## SiCl4 adsorbed on Co/Si-terminated CoSi(100) precovered with 3.4 CH2CHCH2 per nm², 1.17 nm² cell
RPBE//rev-vdW-DF2 results
remark: the same calculation in rev-vdW-DF2 missed its lab check on clean surfaces
adsorption energy (negative if bound): 0.35 eV

## CHCCHCCO adsorbed on Rh(100)
RPBE//rev-vdW-DF2 results
remark: the same calculation in rev-vdW-DF2 missed its lab check
adsorption energy (negative if bound): -4.26 eV
formation energy (against CH4(g), H2O(g) and H2(g)): 7.10 eV

## CH₃CHCHC(CH₃)O on Al/Ru-terminated RuAl(110)
RPBE//rev-vdW-DF2 results
remark: the same calculation in rev-vdW-DF2 missed its lab check
adsorption energy (negative if bound): -0.85 eV
formation energy (against CH4(g), H2O(g) and H2(g)): 5.11 eV

## SiI4 adsorbed on Si/Ti-terminated Ti5Si3(0001)
rev-vdW-DF2 results
remark: this method missed its lab check; the program warned about an electronic state; some starts fell apart, so it may be short-lived
adsorption energy (negative if bound): -2.30 eV
formation energy (against HI(g), SiH4(g) and H2(g)): -4.97 eV

## Al(C₂H₅)₂I adsorbed on Al/Cu-terminated η2-CuAl(001) (axes b < c < a)
optB88-vdW//rev-vdW-DF2 results
remark: the same calculation in rev-vdW-DF2 missed its lab check
adsorption energy (negative if bound): -1.98 eV
formation energy (against Al(s), CH4(g), HI(g) and H2(g)): -0.37 eV

## SiCl₄ on CoSi₂(111) with Si termination and an Co precoverage of 5.4 per nm², A = 1.12 nm²
r2SCAN+rVV10//rev-vdW-DF2 results
remark: the same calculation in rev-vdW-DF2 missed its lab check on clean surfaces; may include the slab's own magnetism
adsorption energy (negative if bound): -0.97 eV

## SiMe3(NHSiMe3) adsorbed on bare Pd(111), molecular adsorption, coverage 0.95 nm⁻²
vdW-DF2 results
remark: the same calculation in r2SCAN+rVV10 missed its lab check
adsorption energy (negative if bound): -0.80 eV

## Ru(CH2CHCHCH2)(PhEt) adsorbed on Ru(10-15) precovered with 11.8 H per nm², 1.69 nm² cell, PhEt: ethylbenzene
RPBE//rev-vdW-DF2 results
remark: the same calculation in rev-vdW-DF2 missed its lab check on clean surfaces; an adsorbate's ring lies on the surface, and has nearly left its metal
adsorption energy (negative if bound): 0.04 eV
change in adsorption energy from the clean surface (positive if weaker): 1.80 eV